Relaxed structures from a DFT study of interstitial Fe in MgZnSe2 (P-4m2)

They can include metastable forms and reference structures, such as a clean host or a free molecule. Learned potentials proposed many of the starting structures, and made any amorphous part.

A periodic cell (FeMg12Se24Zn12, charge +1, atomic moments summing to 2.8 μB), relaxed in r2SCAN+rVV10:
49
Lattice="-4.0806 -8.1612 -5.8158 4.0806 -8.1612 5.8158 -8.1612 4.0806 5.8158" pbc="T T T"
Zn -6.102 -6.121 -2.969
Zn -2.055 -10.207 -2.892
Zn -2.058 -6.11 -2.903
Se -6.154 -8.151 -1.574
Se -6.055 -4.088 -1.602
Se -2.029 -12.219 -1.521
Se -1.993 -4.088 -1.544
Se -2.122 -8.135 -1.337
Mg -8.111 -4.104 -0.177
Mg -4.051 -4.089 -0.045
Mg -4.247 -8.164 0.074
Mg -0.027 -8.131 0.14
Se -8.098 -6.144 1.429
Se -8.109 -2.057 1.427
Se 0.04 -14.301 1.5
Se -4.08 -10.225 1.512
Se 0.036 -10.219 1.536
Se -4.051 -6.098 1.521
Se -4.03 -2.046 1.474
Se 0.03 -2.026 1.531
Se 0.025 -6.067 1.572
Zn -6.13 -10.244 2.847
Fe -8.509 -4.11 2.819
Zn -6.039 -1.974 2.827
Zn -2.026 -10.194 2.869
Zn -6.054 -6.184 2.876
Zn -2.023 -6.119 2.923
Zn -2.02 -2.047 2.894
Se -6.127 -12.267 4.231
Se -6.15 -8.198 4.237
Se -6.248 -4.066 4.217
Se -6.157 0.015 4.22
Se -2.029 -8.174 4.263
Se 2.071 -8.157 4.266
Se -2.097 -4.072 4.278
Mg -4.1 -8.134 5.718
Mg -4.129 -0.057 5.717
Mg -8.154 -8.158 5.816
Mg 0.022 -8.161 5.772
Mg -4.143 -4.086 5.79
Mg -0.031 -4.078 5.774
Mg -8.141 0.011 5.821
Se -4.093 -6.138 7.284
Se 0.021 -6.122 7.287
Se -4.102 -2.039 7.296
Zn -2.026 -6.114 8.632
Zn -6.086 -6.123 8.724
Zn -6.089 -2.017 8.741
Mg -4.057 -4.093 11.605

A periodic cell (FeMg12Se24Zn12, atomic moments summing to 2.1 μB), relaxed in r2SCAN+rVV10:
49
Lattice="-4.0806 -8.1612 -5.8158 4.0806 -8.1612 5.8158 -8.1612 4.0806 5.8158" pbc="T T T"
Zn -6.106 -6.104 -2.907
Se -2.041 -4.068 -1.566
Se -2.045 -12.349 -1.52
Se -6.129 -8.111 -1.506
Se -1.984 -8.062 -1.522
Se -6.081 -4.087 -1.511
Mg -4.052 -8.213 -0.057
Mg -8.168 -8.124 0.015
Mg -8.136 -4.085 -0.006
Mg -4.036 -4.103 0.014
Mg -4.048 -12.264 0.054
Se 0.011 -1.891 1.208
Se 0.012 -14.215 1.516
Se -4.034 -10.202 1.525
Se 0.015 -10.153 1.509
Se -4.057 -6.174 1.5
Se 0.009 -6.077 1.514
Se -4.03 -2.064 1.54
Se -8.127 -2.039 1.507
Se -8.153 -6.099 1.554
Zn -6.075 -10.187 2.878
Zn -2.008 -10.23 2.916
Zn -2.051 -6.229 2.9
Zn -6.087 -6.129 2.885
Zn -10.204 -5.971 2.895
Zn -6.08 -2.054 2.883
Zn -10.169 -1.997 2.865
Zn -2 -1.958 2.921
Fe 0.055 -3.306 3.018
Se -6.064 -12.228 4.238
Se 2.034 -8.178 4.24
Se -6.116 -8.161 4.279
Se -2.007 -8.219 4.308
Se -1.968 -4.206 4.292
Se -6.057 -4.089 4.273
Se -6.089 -0.021 4.261
Mg -8.136 -12.028 5.665
Mg -8.147 0.008 5.733
Mg -4.068 -8.167 5.798
Mg 0.04 -8.185 5.83
Mg -8.156 -8.095 5.805
Mg -4.018 -4.072 5.798
Mg -8.098 -4.039 5.792
Se -4.051 -6.12 7.314
Se -4.037 -2.035 7.312
Se 0.024 -6.153 7.358
Zn -6.087 -6.128 8.686
Zn -2.025 -6.138 8.713
Zn -6.08 -2.095 8.68

A periodic cell (FeMg12Se24Zn12, charge +2, atomic moments summing to 3.7 μB), relaxed in r2SCAN+rVV10:
49
Lattice="-4.0806 -8.1612 -5.8158 4.0806 -8.1612 5.8158 -8.1612 4.0806 5.8158" pbc="T T T"
Zn -6.115 -6.119 -2.913
Se -2.02 -12.247 -1.555
Se -6.103 -4.092 -1.552
Se -2.055 -4.087 -1.573
Se -6.099 -8.146 -1.516
Se -2.032 -8.125 -1.527
Mg -8.149 -8.156 -0.014
Mg -4.067 -8.176 0.005
Mg -8.127 -4.069 -0.025
Mg -4.075 -4.091 -0.039
Mg -4.061 -12.243 0.131
Se -0.004 -14.323 1.52
Se 0.004 -10.179 1.515
Se -8.112 -6.115 1.496
Se -4.096 -6.12 1.498
Se 0.019 -6.131 1.527
Se -8.146 -2.052 1.512
Se -4.087 -2.055 1.482
Se 0.017 -2.056 1.53
Se -4.066 -10.181 1.55
Zn -6.089 -10.216 2.944
Zn -2.021 -10.222 2.91
Zn -2.151 -6.26 2.894
Zn -6.107 -6.131 2.919
Zn -10.058 -5.999 2.885
Fe 0.021 -4.097 2.899
Zn -10.179 -2.031 2.857
Zn -6.115 -2.033 2.875
Zn -2.151 -1.92 2.889
Se -6.089 -12.272 4.276
Se -6.135 -8.164 4.284
Se -2.041 -8.195 4.301
Se 2.045 -8.21 4.285
Se -6.068 -4.069 4.261
Se -2.015 -4.09 4.257
Se -6.077 -0.01 4.26
Mg -8.13 -12.191 5.735
Mg -8.118 -4.154 5.724
Mg -8.151 -0.011 5.656
Mg -4.094 -8.182 5.809
Mg 0.001 -8.163 5.805
Mg -8.077 -8.173 5.894
Mg -4.12 -4.104 5.865
Se 0.019 -6.156 7.342
Se -4.052 -6.144 7.327
Se -4.015 -2.04 7.317
Zn -6.096 -6.143 8.675
Zn -2.022 -6.133 8.706
Zn -5.975 -2.172 8.706

A periodic cell (FeMg12Se24Zn12, charge +3, atomic moments summing to 4.4 μB), relaxed in r2SCAN+rVV10:
49
Lattice="-4.0806 -8.1612 -5.8158 4.0806 -8.1612 5.8158 -8.1612 4.0806 5.8158" pbc="T T T"
Zn -6.118 -6.122 -2.897
Se -2.082 -12.247 -1.567
Se -2.08 -4.085 -1.603
Se -6.086 -8.148 -1.505
Se -2.03 -8.105 -1.52
Se -6.108 -4.098 -1.55
Mg -8.142 -8.151 -0.012
Mg -4.06 -8.177 0.015
Mg -8.128 -4.067 -0.026
Mg -4.081 -4.099 -0.048
Mg -4.062 -12.249 0.234
Se -0.015 -14.342 1.526
Se -0.017 -10.155 1.515
Se -8.106 -6.114 1.5
Se -4.103 -6.117 1.499
Se 0.02 -6.065 1.544
Se -8.141 -2.05 1.504
Se -4.084 -2.069 1.476
Se -4.07 -10.162 1.572
Se 0.022 -2.112 1.552
Zn -10.171 -2.029 2.835
Zn -2.03 -10.231 2.927
Zn -2.182 -6.298 2.892
Zn -6.107 -6.132 2.928
Zn -10.027 -5.956 2.891
Fe 0.025 -4.09 2.901
Zn -6.116 -2.028 2.86
Zn -2.183 -1.891 2.894
Zn -6.089 -10.216 2.961
Se -1.948 -4.096 4.24
Se -6.049 -0.011 4.244
Se -6.09 -12.278 4.278
Se -6.162 -8.162 4.289
Se -2.043 -8.201 4.308
Se 2.032 -8.227 4.273
Se -6.037 -4.059 4.251
Mg -8.152 -0.003 5.552
Mg -8.139 -12.166 5.702
Mg -8.096 -4.174 5.686
Mg -4.108 -8.183 5.802
Mg -0.002 -8.173 5.806
Mg -8.058 -8.173 5.939
Mg -4.132 -4.098 5.892
Se -4.043 -6.147 7.319
Se -4.007 -2.03 7.323
Se 0.021 -6.187 7.36
Zn -6.097 -6.148 8.639
Zn -2.025 -6.13 8.706
Zn -5.948 -2.198 8.709

A periodic cell (FeMg12Se24Zn12, charge +3, atomic moments summing to 4.4 μB), relaxed in r2SCAN+rVV10:
49
Lattice="-4.0806 -8.1612 -5.8158 4.0806 -8.1612 5.8158 -8.1612 4.0806 5.8158" pbc="T T T"
Mg -3.982 -8.142 -5.638
Zn -6.125 -6.118 -2.839
Se -2.092 -8.141 -1.551
Se -2.043 -12.164 -1.467
Se -6.116 -8.14 -1.491
Se -6.128 -4.089 -1.456
Se -2.058 -4.12 -1.479
Mg -8.138 -8.123 0.032
Mg -4.087 -8.148 0.009
Mg -8.192 -4.075 0.04
Mg -4.094 -4.064 0.05
Mg -4.071 -12.225 0.072
Se -4.095 -6.121 1.535
Se -0.027 -14.208 1.571
Se -4.105 -10.167 1.555
Se 0.016 -10.121 1.602
Se 0.01 -6.167 1.604
Se -8.159 -6.104 1.557
Se -4.062 -2.077 1.603
Se -0.027 -2.071 1.579
Se -8.135 -2.04 1.561
Zn -2.182 -10.344 2.945
Zn -10.188 -6.088 2.89
Zn -6.135 -6.089 2.91
Zn -2.189 -5.934 2.946
Zn -10.189 -2.036 2.884
Zn -6.112 -2.031 2.942
Zn -6.106 -10.184 2.986
Fe 0.022 -8.147 2.959
Zn -2.041 -2.002 2.981
Se -6.167 -12.216 4.344
Se -6.048 -8.112 4.309
Se -1.953 -8.144 4.297
Se 1.993 -8.14 4.305
Se -6.062 -4.072 4.298
Se -6.095 -0.015 4.33
Se -2.015 -4.035 4.367
Mg -8.166 -4.062 5.607
Mg -8.108 -8.227 5.742
Mg -8.141 0.101 5.759
Mg -4.137 -8.154 5.945
Mg -4.073 -4.039 5.859
Mg 0.014 -8.14 6.106
Se -4.014 -6.082 7.376
Se -0.003 -6.052 7.442
Se -4.032 -2.007 7.378
Zn -5.949 -6.255 8.772
Zn -2.019 -6.112 8.834
Zn -5.966 -1.85 8.754

A periodic cell (FeMg12Se24Zn12, charge +2, atomic moments summing to 3.7 μB), relaxed in r2SCAN+rVV10:
49
Lattice="-4.0806 -8.1612 -5.8158 4.0806 -8.1612 5.8158 -8.1612 4.0806 5.8158" pbc="T T T"
Zn -2.156 -10.334 -2.905
Zn -6.135 -6.106 -2.913
Zn -2.172 -5.998 -2.886
Se -2.045 -12.269 -1.494
Se -2.02 -8.166 -1.533
Se -6.075 -8.14 -1.525
Se -6.088 -4.083 -1.525
Se -2.036 -4.058 -1.481
Mg -8.163 -4.084 -0.127
Mg -0.007 -12.233 0.018
Mg -4.084 -4.06 0.023
Mg 0.001 -4.084 0.032
Mg -4.125 -8.176 0.075
Mg 0.014 -8.157 0.162
Se -0.023 -14.285 1.515
Se -4.06 -10.215 1.538
Se -4.02 -6.112 1.528
Se -4.049 -2.023 1.537
Se -0.028 -2.029 1.526
Se 0.009 -10.229 1.559
Se -8.145 -6.127 1.555
Se 0.004 -6.091 1.572
Se -8.16 -2.05 1.569
Zn -6.101 -10.22 2.89
Zn -2.033 -10.208 2.92
Zn 2.033 -10.192 2.944
Zn -5.977 -6.262 2.916
Zn 2.045 -6.139 2.931
Fe -8.131 -4.096 2.933
Zn -5.999 -1.917 2.931
Zn -2.013 -6.124 2.969
Zn -2.037 -2.042 2.952
Se -6.147 -12.247 4.271
Se -6.118 -8.209 4.32
Se -2.016 -8.18 4.302
Se 2.045 -8.161 4.297
Se -6.1 -4.088 4.297
Se -2.059 -4.076 4.313
Se -6.12 0.042 4.328
Mg -4.049 -8.106 5.772
Mg 0.021 -8.143 5.825
Mg -0.017 -4.09 5.832
Mg -4.041 -0.071 5.757
Mg -3.996 -4.091 5.928
Se -4.098 -6.157 7.373
Se 0.002 -6.12 7.353
Se -4.083 -2.015 7.364
Zn -2.028 -6.114 8.702
Mg -4.085 -4.079 11.623

A periodic cell (FeMg12Se24Zn12, charge +1, atomic moments summing to 2.8 μB), relaxed in r2SCAN+rVV10:
49
Lattice="-4.0806 -8.1612 -5.8158 4.0806 -8.1612 5.8158 -8.1612 4.0806 5.8158" pbc="T T T"
Zn -2.052 -10.197 -2.908
Zn -6.099 -6.137 -2.906
Zn -2.045 -6.111 -2.896
Se -6.2 -4.022 -1.565
Se -2.025 -12.247 -1.549
Se -2.044 -8.154 -1.542
Se -6.177 -8.148 -1.542
Se -2.095 -4.074 -1.516
Mg -4.111 -8.026 -0.095
Mg -0.061 -4.081 0.02
Mg -4.121 -4.012 0.018
Mg -8.212 -4.121 0.094
Mg -0.117 0.027 0.09
Se -3.939 -10.092 1.408
Se -0.011 -14.235 1.54
Se 0.064 -10.18 1.496
Se -4.106 -6.071 1.509
Se -0.005 -6.121 1.532
Se -8.183 -2.051 1.535
Se -4.118 -1.975 1.526
Se -0.022 -2.04 1.543
Se -8.163 -6.173 1.553
Fe -4.348 -11.949 2.922
Zn -6.163 -10.196 2.896
Zn 2.042 -10.196 2.939
Zn -1.917 -10.06 2.855
Zn -6.122 -6.158 2.912
Zn -2.05 -6.084 2.876
Zn 2.037 -6.12 2.902
Zn -6.145 -2.11 2.913
Zn -2.068 -2.034 2.894
Se -6.119 -8.206 4.281
Se -2.06 -8.104 4.289
Se 2.008 -8.141 4.303
Se -6.122 -4.13 4.288
Se -2.072 -4.061 4.276
Se -6.165 -0.112 4.335
Se -6.223 -12.422 4.395
Mg -0.001 -4.029 5.716
Mg -4.099 -8.195 5.815
Mg -8.165 -8.142 5.799
Mg -0.034 -8.107 5.81
Mg -8.164 -4.054 5.797
Mg -4.09 -4.12 5.818
Mg -4.111 -0.03 5.835
Se -4.109 -6.16 7.345
Se -4.08 -2.084 7.34
Se -0.059 -6.031 7.394
Zn -2.165 -6.295 8.78

A periodic cell (FeMg12Se24Zn12, charge +1, atomic moments summing to 2.8 μB), relaxed in r2SCAN+rVV10 with forces of up to 0.11 eV/Å left:
49
Lattice="-4.0806 -8.1612 -5.8158 4.0806 -8.1612 5.8158 -8.1612 4.0806 5.8158" pbc="T T T"
Zn -2.086 -10.171 -2.902
Zn -6.093 -6.147 -2.908
Zn -2.027 -6.148 -2.887
Se -1.989 -12.282 -1.547
Se -6.09 -8.186 -1.533
Se -2.034 -8.186 -1.505
Se -6.11 -4.123 -1.516
Se -2.027 -4.099 -1.544
Mg -4.058 -12.272 0.038
Mg -4.078 -8.172 0.017
Mg -8.138 -4.174 0.001
Mg -4.054 -4.083 -0.016
Mg 0.04 -12.233 0.104
Se 0.027 -14.311 1.532
Se -4.073 -10.214 1.54
Se -4.043 -6.117 1.515
Se -0.036 -6.134 1.493
Se -4.053 -2.057 1.521
Se 0.015 -2.056 1.503
Se -0.017 -10.19 1.57
Se -8.12 -6.256 1.589
Se -8.149 -2.161 1.554
Zn 1.963 -6.238 2.848
Zn -6.072 -10.251 2.932
Zn -2.025 -6.149 2.914
Zn -5.998 -6.004 2.935
Zn -6.085 -2.03 2.888
Zn -2.016 -2.049 2.89
Zn -2.048 -10.223 2.956
Fe -7.948 -8.54 3.006
Se -6.135 0.012 4.248
Se -6.107 -12.269 4.295
Se -2.032 -8.176 4.305
Se 2.053 -8.19 4.284
Se -1.957 -4.097 4.263
Se -6.101 -4.029 4.311
Se -6.021 -8.026 4.389
Mg -4.008 -4.242 5.72
Mg -4.087 -0.067 5.707
Mg 0.016 -8.184 5.812
Mg -8.15 -4.111 5.822
Mg -8.154 -0.012 5.793
Mg -8.155 4.073 5.809
Mg -3.976 -8.264 5.92
Se -4.181 -2.166 7.201
Se -4.068 -6.169 7.344
Se 0.035 -6.149 7.339
Zn -6.112 -6.145 8.718
Zn -2.017 -6.122 8.69

A periodic cell (FeMg12Se24Zn12, atomic moments summing to 2.1 μB), relaxed in r2SCAN+rVV10:
49
Lattice="-4.0806 -8.1612 -5.8158 4.0806 -8.1612 5.8158 -8.1612 4.0806 5.8158" pbc="T T T"
Zn -6.101 -6.055 -2.889
Zn -2.052 -6.028 -2.889
Fe -4.062 -7.418 -2.796
Se -2.072 -12.292 -1.56
Se -6.08 -8.311 -1.514
Se -2.07 -8.297 -1.505
Se -6.154 -4.05 -1.493
Se -2.008 -4.02 -1.506
Mg -8.126 -8.179 0.001
Mg -0.019 -8.118 0.007
Mg -4.077 -4.152 -0.043
Mg -8.192 -4.069 0.028
Mg -4.081 -8.202 0.063
Se 0.003 -14.151 1.224
Se -0.016 -10.156 1.533
Se -8.145 -6.14 1.513
Se -4.056 -6.143 1.538
Se -0.015 -6.095 1.525
Se -4.085 -2.114 1.516
Se -0.015 -2.015 1.531
Se -4.083 -10.253 1.554
Se -8.17 -2.048 1.572
Zn -6.133 -10.247 2.906
Zn -2.055 -10.202 2.928
Zn -10.187 -6.21 2.878
Zn -2.034 -6.171 2.936
Zn -6.097 -6.13 2.889
Zn -2.079 -2.178 2.914
Zn -6.108 -2.068 2.91
Se -6.091 -8.171 4.249
Se -6.116 -12.286 4.278
Se -2.033 -8.188 4.325
Se 2.012 -8.182 4.269
Se -2.037 -4.16 4.327
Se -6.142 -4.106 4.295
Se -6.084 -0.025 4.293
Mg -8.161 -7.968 5.68
Mg -4.089 -8.193 5.83
Mg 0.014 -8.204 5.846
Mg -4.097 -4.113 5.817
Mg 0.013 -4.125 5.843
Mg -8.126 0.021 5.811
Se -4.076 -6.146 7.341
Se -4.083 -2.066 7.331
Se 0.024 -6.165 7.371
Zn -2.028 -6.155 8.715
Zn -6.118 -6.113 8.7
Zn -6.121 -2.085 8.703
Mg -4.095 -4.089 11.567

A periodic cell (FeMg12Se24Zn12, charge +2, atomic moments summing to 3.7 μB), relaxed in r2SCAN+rVV10:
49
Lattice="-4.0806 -8.1612 -5.8158 4.0806 -8.1612 5.8158 -8.1612 4.0806 5.8158" pbc="T T T"
Fe -4.075 -8.175 -2.904
Zn -6.253 -5.992 -2.914
Se -6.113 -8.164 -1.551
Se -2.052 -12.285 -1.516
Se -2.034 -8.159 -1.541
Se -6.117 -4.058 -1.503
Se -2.046 -4.032 -1.51
Mg -8.166 -4.064 -0.001
Mg -4.085 -4.09 0.016
Mg -4.079 -8.159 0.141
Se 0.002 -14.29 1.548
Se -4.079 -10.231 1.539
Se -0.022 -10.234 1.534
Se -8.114 -6.111 1.513
Se -0.016 -6.09 1.528
Se -8.129 -2.026 1.514
Se -4.109 -2.034 1.508
Se 0.009 -2.043 1.535
Se -4.084 -6.096 1.557
Zn -6.117 -10.208 2.905
Zn -2.053 -10.191 2.918
Zn -10.072 -6.246 2.906
Zn -2.044 -6.136 2.92
Zn -2.159 -2.175 2.899
Zn -6.118 -2.048 2.929
Zn -10.074 -1.908 2.909
Zn -6.105 -6.133 2.951
Se 2.012 -8.159 4.25
Se -6.092 -12.248 4.271
Se -6.105 -8.185 4.289
Se -2.039 -8.164 4.276
Se -6.149 -4.081 4.293
Se -2.055 -4.108 4.31
Se -6.08 0.016 4.269
Mg -8.129 -0.067 5.734
Mg -0.007 -8.167 5.784
Mg -8.145 -8.104 5.751
Mg -4.062 -8.144 5.804
Mg -4.108 -4.091 5.818
Mg -0.016 -4.077 5.817
Mg -8.089 -4.085 5.908
Mg -4.136 -0.014 5.877
Se -4.082 -6.124 7.335
Se -0.026 -6.132 7.308
Se -4.066 -2.054 7.339
Zn -6.114 -6.105 8.682
Zn -2.055 -6.109 8.7
Zn -6.114 -2.051 8.683
Mg -4.085 -4.079 11.484

A periodic cell (FeMg12Se24Zn12, charge +1, atomic moments summing to 2.8 μB), relaxed in r2SCAN+rVV10:
49
Lattice="-4.0806 -8.1612 -5.8158 4.0806 -8.1612 5.8158 -8.1612 4.0806 5.8158" pbc="T T T"
Zn -6.122 -6.1 -2.944
Fe -4.09 -7.808 -2.813
Se -2.063 -12.27 -1.544
Se -6.138 -8.248 -1.474
Se -2.025 -8.213 -1.481
Se -6.096 -4.121 -1.532
Se -2.048 -4.073 -1.535
Mg -8.148 -4.085 -0.014
Mg -4.076 -4.112 0.004
Mg -4.082 -8.23 0.118
Se 0.02 -14.179 1.335
Se -0.006 -10.151 1.516
Se -8.144 -6.112 1.526
Se -4.073 -6.139 1.533
Se -0.016 -6.027 1.535
Se -8.158 -2.061 1.533
Se -4.11 -2.074 1.529
Se -4.066 -10.281 1.559
Se -0.024 -1.913 1.577
Zn -6.121 -10.228 2.899
Zn -2.024 -10.233 2.92
Zn -10.14 -6.187 2.912
Zn -2.045 -6.168 2.926
Zn -6.105 -6.129 2.913
Zn -2.136 -2.153 2.942
Zn -6.135 -2.054 2.935
Zn -10.191 -1.992 2.876
Se 2.013 -8.179 4.24
Se -6.086 -12.272 4.26
Se -6.094 -8.176 4.259
Se -2.037 -8.202 4.291
Se -6.135 -4.095 4.298
Se -2.048 -4.144 4.315
Se -6.118 0.002 4.3
Mg -8.152 -7.99 5.702
Mg -4.076 -8.183 5.815
Mg 0.007 -8.207 5.802
Mg -4.096 -4.108 5.824
Mg 0 -4.128 5.827
Mg -8.165 0.072 5.801
Mg -8.114 -3.992 5.877
Mg -4.127 0.001 5.869
Se 0.021 -6.179 7.334
Se -4.067 -6.148 7.339
Se -4.076 -2.062 7.337
Zn -6.113 -6.134 8.684
Zn -2.021 -6.146 8.704
Zn -6.119 -2.057 8.695
Mg -4.082 -4.04 11.488

A periodic cell (FeMg12Se24Zn12, charge +1, atomic moments summing to 2.8 μB), relaxed in r2SCAN+rVV10:
49
Lattice="-4.0806 -8.1612 -5.8158 4.0806 -8.1612 5.8158 -8.1612 4.0806 5.8158" pbc="T T T"
Zn -2.049 -10.205 -2.904
Zn -6.212 -6.13 -2.856
Zn -2.039 -6.126 -2.896
Se -2.072 -12.239 -1.531
Se -6.113 -8.172 -1.54
Se -2.048 -8.161 -1.542
Se -6.091 -4.08 -1.546
Se -2.031 -4.09 -1.547
Mg -0.07 -12.179 0.001
Mg -8.135 -8.177 0.008
Mg -4.081 -8.164 -0.003
Mg -0.026 -8.146 0.008
Mg -8.089 -4.146 0.004
Mg -4.059 -4.101 -0.01
Mg -0.007 -4.096 0
Mg -0.056 -0.066 -0.008
Se -0.02 -14.287 1.501
Se -4.092 -10.193 1.543
Se -0.01 -10.179 1.536
Se -8.156 -6.148 1.548
Se -4.067 -6.13 1.527
Se -0.002 -6.117 1.53
Se 0 -2.064 1.529
Se -8.127 -2.044 1.507
Se -4.067 -2.049 1.503
Zn -6.118 -10.198 2.907
Zn -2.049 -10.187 2.903
Zn 2.021 -10.201 2.917
Zn -2.029 -6.114 2.914
Zn 2.032 -6.115 2.907
Zn -6.1 -6.019 2.851
Zn -2.036 -2.055 2.9
Zn -6.01 -2.048 2.964
Se -6.108 -12.28 4.313
Se -2.034 -8.155 4.282
Se 2.026 -8.158 4.275
Se -6.123 -8.123 4.321
Se -6.129 -4.072 4.316
Se -2.06 -4.078 4.288
Se -6.11 -0.012 4.305
Fe -6.115 -10.202 5.801
Mg 0 -8.163 5.803
Mg -4.023 -8.094 5.827
Mg -4.073 -4.06 5.833
Mg -0.027 -4.054 5.811
Se -0.006 -6.112 7.321
Se -4.087 -6.091 7.369
Se -4.075 -2.034 7.371
Zn -2.031 -6.22 8.666

A periodic cell (FeMg24Se48Zn24, charge +2, atomic moments summing to 3.7 μB), relaxed in r2SCAN+rVV10:
97
Lattice="0 8.1612 11.6317 8.1612 -12.2419 0 8.1612 12.2419 0" pbc="T T T"
Mg 4.114 -4.105 0.002
Mg 12.27 -4.057 0
Mg 8.162 8.14 0.004
Se 8.214 -10.196 1.482
Se 8.169 -6.085 1.542
Se 4.104 -2.077 1.542
Se 8.18 -2.029 1.52
Se 12.256 -2.027 1.524
Se 4.059 2.045 1.486
Se 8.203 2.04 1.49
Se 12.253 2.042 1.489
Se 8.186 6.106 1.526
Se 12.25 6.105 1.526
Se 4.106 6.16 1.544
Se 8.171 10.169 1.543
Zn 6.114 -6.106 2.901
Zn 10.218 -6.092 2.898
Zn 6.158 -2.068 2.903
Zn 10.216 -2.033 2.893
Zn 10.232 2.052 2.904
Zn 6.163 6.144 2.904
Zn 10.217 6.117 2.91
Zn 6.118 10.187 2.908
Zn 10.218 10.171 2.905
Zn 6.321 2.038 3.006
Zn 14.175 2.045 2.968
Zn 2.061 2.048 3.057
Se 6.132 -4.087 4.296
Se 10.216 -4.068 4.281
Se 2.058 -0.023 4.293
Se 6.125 -0.011 4.279
Se 10.219 0.008 4.266
Se 14.318 0.003 4.273
Se 2.058 4.118 4.3
Se 6.127 4.09 4.281
Se 10.22 4.073 4.284
Se 14.315 4.086 4.276
Se 10.218 8.15 4.289
Se 6.14 8.161 4.297
Mg 8.178 -4.078 5.792
Mg 4.095 0.005 5.827
Mg 8.186 -0.002 5.783
Mg 12.258 0.004 5.776
Mg 0.013 4.093 5.823
Mg 4.101 4.091 5.825
Mg 8.182 4.073 5.797
Mg 12.262 4.073 5.793
Mg 4.091 8.165 5.793
Mg 8.183 8.155 5.809
Mg 12.25 8.154 5.811
Mg 8.18 12.249 5.824
Se 8.165 -6.1 7.342
Se 8.153 -2.035 7.316
Se 8.168 2.024 7.324
Se 12.275 2.027 7.322
Se 4.091 2.052 7.33
Se 4.109 6.141 7.344
Se 8.185 6.104 7.316
Se 12.255 6.103 7.315
Se 4.123 10.212 7.313
Se 8.186 10.199 7.318
Se 12.254 10.199 7.321
Se 8.182 14.296 7.328
Zn 10.219 -2.032 8.565
Zn 10.223 2.231 8.589
Zn 2.054 5.945 8.618
Zn 6.112 -2.035 8.703
Zn 6.122 2.059 8.702
Zn 6.17 6.1 8.707
Zn 10.22 6.135 8.693
Zn 14.269 6.106 8.709
Zn 6.165 10.21 8.699
Zn 10.217 10.201 8.703
Zn 6.155 14.308 8.706
Zn 10.214 14.267 8.709
Se 6.101 0.009 10.068
Se 10.217 -0.033 10.137
Se 2.057 4.057 10.128
Se 6.141 4.077 10.097
Se 10.219 4.102 10.116
Se 14.297 4.083 10.098
Se 2.058 8.209 10.136
Se 6.179 8.16 10.064
Se 10.221 8.161 10.078
Se 14.263 8.161 10.068
Se 10.217 12.236 10.085
Se 6.175 12.252 10.068
Mg 8.069 0.108 11.62
Mg 8.166 4.101 11.63
Mg 4.209 8.057 11.621
Mg 8.2 8.15 11.61
Mg 16.234 8.06 11.62
Mg 12.24 8.151 11.612
Fe 2.069 10.212 11.623
Mg 8.195 12.253 11.614
Mg 12.24 12.254 11.612
Mg 4.206 12.354 11.622

A periodic cell (FeMg24Se48Zn24, atomic moments summing to 2.1 μB), relaxed in r2SCAN+rVV10:
97
Lattice="0 8.1612 11.6317 8.1612 -12.2419 0 8.1612 12.2419 0" pbc="T T T"
Mg 4.048 0.004 0.022
Mg 12.268 0.005 0.019
Mg 4.062 4.063 0.007
Mg 12.266 4.064 0.009
Mg 8.162 8.183 0.002
Se 8.155 -10.075 1.182
Se 8.165 -6.053 1.519
Se 4.083 -2.053 1.526
Se 12.239 -2.054 1.521
Se 8.165 -2.01 1.527
Se 8.165 2.048 1.528
Se 4.088 6.122 1.504
Se 8.163 6.126 1.505
Se 12.239 6.123 1.505
Se 4.063 2.039 1.554
Se 12.263 2.037 1.553
Se 8.162 10.231 1.556
Zn 6.107 -6.073 2.886
Zn 10.223 -6.063 2.888
Zn 6.125 -2.027 2.904
Zn 10.202 -2.026 2.908
Zn 6.121 2.034 2.902
Zn 10.206 2.031 2.902
Zn 2.01 2.149 2.924
Zn 14.32 2.13 2.92
Zn 6.125 6.087 2.887
Zn 10.199 6.082 2.889
Zn 6.086 10.102 2.925
Zn 10.238 10.095 2.935
Fe 8.177 12.979 2.987
Se 6.118 -4.053 4.29
Se 10.204 -4.05 4.295
Se 6.107 0.004 4.299
Se 10.215 0.003 4.301
Se 6.134 4.07 4.284
Se 10.192 4.065 4.284
Se 2.058 4.169 4.292
Se 14.265 4.156 4.288
Se 6.123 8.091 4.306
Se 10.197 8.084 4.311
Se 6.168 12.117 4.319
Se 10.156 12.11 4.325
Mg 8.158 -4.092 5.812
Mg 4.066 0.016 5.825
Mg 8.159 0.001 5.809
Mg 12.26 0.014 5.82
Mg 4.094 4.12 5.8
Mg 8.163 4.1 5.818
Mg 12.231 4.113 5.798
Mg 4.078 8.174 5.819
Mg 8.157 8.162 5.832
Mg 12.243 8.168 5.821
Mg 8.158 16.285 5.778
Mg 8.161 12.221 5.906
Se 8.159 -6.147 7.315
Se 8.163 -2.044 7.329
Se 4.049 2.074 7.316
Se 8.159 2.052 7.319
Se 12.273 2.065 7.311
Se 4.097 6.137 7.342
Se 12.23 6.13 7.342
Se 4.09 10.213 7.337
Se 12.235 10.211 7.338
Se 8.158 6.128 7.361
Se 8.16 10.167 7.397
Se 8.159 14.289 7.37
Zn 6.124 -2.035 8.704
Zn 10.2 -2.047 8.701
Zn 6.093 2.082 8.67
Zn 10.226 2.059 8.669
Zn 2.039 6.109 8.689
Zn 6.119 6.143 8.739
Zn 10.202 6.133 8.734
Zn 14.281 6.116 8.694
Zn 6.11 10.195 8.746
Zn 10.212 10.189 8.746
Zn 6.122 14.284 8.748
Zn 10.198 14.281 8.747
Se 6.086 0.039 10.045
Se 10.236 0.024 10.043
Se 2.038 4.09 10.106
Se 6.122 4.089 10.091
Se 10.201 4.079 10.086
Se 14.286 4.093 10.107
Se 2.057 8.142 10.066
Se 6.101 8.168 10.137
Se 10.217 8.158 10.134
Se 14.263 8.155 10.068
Se 6.11 12.242 10.118
Se 10.217 12.237 10.118
Mg 8.161 -4.108 11.548
Mg 8.159 0.213 11.474
Mg 4.084 4.083 11.616
Mg 8.166 4.132 11.616
Mg 12.236 4.08 11.612
Mg 8.16 8.182 11.629
Mg 8.164 12.243 11.623
